{"compound": "Ru", "space_group": "P6_3/mmc", "system": "Ta-N pair (Ta on Ru's site and interstitial N), cell with 96 lattice sites, defect–defect distance 2.05 Å, 4 bridging host atoms, N 5-fold coordinated to Ru", "method": "PBEsol on rescaled r2SCAN geometries", "remark": "not checked against measurements", "binding energy (positive if they attract) [eV]": 0.565}
{"compound": "Mo", "space_group": "Im-3m", "system": "Cl-S pair (Cl on Mo's site and S on Mo's site), 108-atom host supercell", "method": "RPBE on rescaled r2SCAN geometries", "remark": "the same calculation in r2SCAN missed its lab check on indium's pairs in Cu and Ag; the two sharing one site, which wasn't tried, may be lower", "binding energy (of the most stable configuration found, positive if they attract) [eV]": 0.782}
{"compound": "Ir", "space_group": "Fm-3m", "system": "O-S pair (O off-centre on a vacant Ir site and S off-centre on a vacant Ir site), 108-atom host supercell", "method": "RPBE on rescaled r2SCAN geometries", "remark": "the same calculation in r2SCAN missed its lab check on indium's pairs in Cu and Ag; may include binding to the vacancies beside the guests; the two sharing one site, which wasn't tried, may be lower", "binding energy (of the most stable configuration found, positive if they attract) [eV]": 0.878}
{"compound": "lone Nb atom on a free-standing 1H-MoS2 sheet, one layer thick, with Re substituting for one Mo", "method": "HSE06+rVV10 on r2SCAN+rVV10 geometries", "remark": "the same calculation in r2SCAN+rVV10 missed its lab check; a lower state that displaces an atom of the sheet isn't counted", "binding energy (at its deepest site, against the free atom, positive if bound) [eV]": 4.82, "energy relative to an adatom on the pristine sheet (at its deepest site) [eV]": -2.13}
{"compound": "Cu", "space_group": "Fm-3m", "system": "Co-F pair (Co on Cu's site and F on Cu's site), 108-site supercell, 4.61 Å apart, on lattice sites 4.37 Å apart, sharing no host neighbours", "method": "PBEsol on rescaled r2SCAN geometries", "remark": "the same calculation in r2SCAN missed its lab check on indium's pairs in Cu and Ag", "binding energy (positive if they attract) [eV]": 0.022}
{"compound": "RuAl", "space_group": "Pm-3m", "system": "Ti-N pair (Ti on Al's site and interstitial N), CsCl type structure, 108-site supercell, 1.88 Å apart, sharing 4 host neighbours, N beside 1 Al and 4 Ru", "method": "RPBE on rescaled r2SCAN geometries", "remark": "not checked against measurements", "binding energy (positive if they attract) [eV]": 0.398}
{"compound": "one yttrium atom on an unsupported 1T-PtSe2 monolayer with two selenium vacancies, one on each side, at the closest possible distance", "method": "rev-vdW-DF2 on r2SCAN+rVV10 geometries", "remark": "the same calculation in r2SCAN+rVV10 missed its lab check; a lower state that displaces an atom of the sheet isn't counted", "binding energy (at its deepest site, against the free atom, positive if bound) [eV]": 6.86, "energy relative to an adatom on the pristine sheet (at its deepest site) [eV]": -2.59}
{"compound": "NiSi", "space_group": "Pnma", "system": "N-N pair (N off-centre on a vacant Ni site), MnP type structure, 96-site supercell, 3.08 Å apart, on lattice sites 3.34 Å apart, sharing 1 host neighbour, each N beside 3 Si and 1 Ni", "method": "RPBE on rescaled r2SCAN geometries", "remark": "not checked against measurements; may include binding to the vacancy beside N; the interaction reaches far, so further shells and periodic images may matter", "binding energy (positive if they attract) [eV]": -0.330}